{"formula": "2H-YCuO2", "case": "p-type carriers", "xc": "HSE06+SOC", "Seebeck coefficient at 600 K (doping 1e+18 per cm³) [μV/K]": 830, "Seebeck coefficient at 600 K (doping 1e+19 per cm³) [μV/K]": 631, "Seebeck coefficient at 600 K (doping 1e+20 per cm³) [μV/K]": 433, "Seebeck coefficient at 600 K (doping 1e+21 per cm³) [μV/K]": 236}
{"formula": "VFeRuAl", "sg": "F-43m, No. 216", "case": "p-type carriers", "xc": "HSE06+SOC", "Seebeck coefficient at 600 K (doping 1e+18 per cm³) [μV/K]": 613, "Seebeck coefficient at 600 K (doping 1e+19 per cm³) [μV/K]": 429, "Seebeck coefficient at 600 K (doping 1e+20 per cm³) [μV/K]": 246, "Seebeck coefficient at 600 K (doping 1e+21 per cm³) [μV/K]": 107}